GGA-PBE gives Ta2Si in I4/mcm, #140 a lowest zone-centre optic mode frequency (negative when imaginary) of 104.4 1/cm.
CHGNet 0.3.0 (machine-learned potential) predicts that β-Si3N4 (uniaxial [1-100] strain of -2%) has a lowest zone-centre optic mode frequency (negative when imaginary) of 134.2 1/cm.
PET-OMat-S (machine-learned potential) predicts that Al2AsP in P3m1, #156 has a lowest zone-centre optic mode frequency (negative when imaginary) of 86.38 1/cm.
MACE-MPA-0 (machine-learned potential) predicts that CsLiNb2Se6 in R32, #155 has a lowest zone-centre optic mode frequency (negative when imaginary) of -73.33 1/cm.
CHGNet 0.3.0+D3(BJ) (machine-learned potential) gives a sheet of MoTe2 a lowest zone-centre optic mode frequency (negative when imaginary) of 94.38 1/cm.
GGA-PBE predicts that rock-salt TiN in Fm-3m (+3% shear strain between [001] and [110]) has a lowest zone-centre optic mode frequency (negative when imaginary) of 499.7 1/cm.
rVV10 gives 2H-WTe2 in P63/mmc, #194 (uniaxial [1-100] strain of +1.5%) a lowest zone-centre optic mode frequency (negative when imaginary) of 20.62 1/cm.
MACE-MPA-0 (machine-learned potential) predicts that Au3Bi2PS6 in P-3m1, #164 has a lowest zone-centre optic mode frequency (negative when imaginary) of -265.9 1/cm.
PBE+D3(BJ) gives Hf3S5Se in P3m1, #156 a lowest zone-centre optic mode frequency (negative when imaginary) of 21.03 1/cm.
r²SCAN gives a sheet of VTe2 a lowest zone-centre optic mode frequency (negative when imaginary) of 88.32 1/cm.
GGA-PBE predicts that Li2S in Fm-3m, #225 (in the unit cell of Li2Se) has a lowest zone-centre optic mode frequency (negative when imaginary) of 228.6 1/cm.
GGA-PBEsol predicts that MgZnO2 in C2/m (+1% uniaxial strain along [010]) has a lowest zone-centre optic mode frequency (negative when imaginary) of 122.8 1/cm, a direction-averaged optical dielectric constant of 4.280 and a long-wavelength index of refraction (isotropic average) of 2.069.
Tersoff (force field) predicts that GeSi2 in C2/m, #12 (+3% equibiaxial strain in (001), other strain components zero) has a lowest zone-centre optic mode frequency (negative when imaginary) of 150.8 1/cm.
GGA-PBEsol predicts that hexagonal BaH2 has a lowest zone-centre optic mode frequency (negative when imaginary) of 80.24 1/cm and a direction-averaged optical dielectric constant of 5.489.
SevenNet-l3i5 (machine-learned potential) gives HfZrGe2O8 in Pmm2, #25 a lowest zone-centre optic mode frequency (negative when imaginary) of -341.0 1/cm.
GGA-PBEsol gives Li4NBr in P-43m, #215 a lowest zone-centre optic mode frequency (negative when imaginary) of 71.39 1/cm and a birefringence n_∥ − n_⊥ relative to the optic axis of 0.000.
r²SCAN predicts that Ge7Si in Amm2, #38 (+2.25% [001]/[100] shear strain) has a lowest zone-centre optic mode frequency (negative when imaginary) of 64.85 1/cm.
PBEsol+D3 gives wurtzite GaAs in P63mc, #186 ((10-10)-plane biaxial strain: -1%) a lowest zone-centre optic mode frequency (negative when imaginary) of 49.60 1/cm.
GGA-PBEsol gives post-perovskite CaRuO3 a lowest zone-centre optic mode frequency (negative when imaginary) of 90.41 1/cm.
PET-OMat-S (machine-learned potential) predicts that NaLiCl2 in P4/mmm has a lowest zone-centre optic mode frequency (negative when imaginary) of -71.40 1/cm.
PET-MAD-S 1.6 (machine-learned potential) gives SiGe in Ama2, #40 (uniaxial [100] strain of +1.6%) a lowest zone-centre optic mode frequency (negative when imaginary) of 76.62 1/cm.
LDA gives α-GeTe ((11-20)-plane biaxial strain: +1.6%) a lowest zone-centre optic mode frequency (negative when imaginary) of 86.41 1/cm.
LDA predicts that ScGe2SbS5 in P3m1, #156 has a lowest zone-centre optic mode frequency (negative when imaginary) of 39.77 1/cm.
GGA-PBE predicts that trigonal Se has a lowest zone-centre optic mode frequency (negative when imaginary) of 89.26 1/cm.
PBE+D3(BJ) predicts that demicheleite-(I) (BiSI) in Pnma, #62 (uniaxial [010] strain of -1.5%) has a lowest zone-centre optic mode frequency (negative when imaginary) of 26.37 1/cm, a direction-averaged optical dielectric constant of 10.37 and a long-wavelength index of refraction (isotropic average) of 3.220.
PET-MAD-S 1.6+D3(BJ) (machine-learned potential) gives a sheet of InGaS2 a lowest zone-centre optic mode frequency (negative when imaginary) of 53.40 1/cm.
GGA-PBEsol predicts that Ag2CuIn in P4/mmm has a lowest zone-centre optic mode frequency (negative when imaginary) of 79.99 1/cm.
GGA-PBEsol predicts that chalcopyrite AgGaS2 in I-42d, #122 has a lowest zone-centre optic mode frequency (negative when imaginary) of 34.96 1/cm.
SevenNet-l3i5 (machine-learned potential) predicts that SnZn2Se2Te in P-3m1 has a lowest zone-centre optic mode frequency (negative when imaginary) of -70.84 1/cm.
rigid-ion Morse (force field) gives CaZnO2 in R3m, #160 a lowest zone-centre optic mode frequency (negative when imaginary) of 72.77 1/cm.
GFN1-xTB (tight binding) predicts that a sheet of WSSe (+3% uniaxial strain in its plane, at right angles to a shortest lattice vector, other dimensions held) has a lowest zone-centre optic mode frequency (negative when imaginary) of 94.81 1/cm.
MACE-MPA-0 (machine-learned potential) gives 1T-PdTe2 a lowest zone-centre optic mode frequency (negative when imaginary) of 63.94 1/cm.